Calculated properties

rev-vdW-DF2 gives NiCp(NO) adsorbed on Ni-terminated δ-Ni2Si(100) (axes b < a < c) precovered with 5.7 CH3 per nm² (in-plane cell area 1.05 nm²) (remark: the layer rearranges into a higher form than its reference, and a lower one may exist) a Ni-N bond length within the adsorbate of 1.79 Å and a N-O bond length within the adsorbate of 1.20 Å.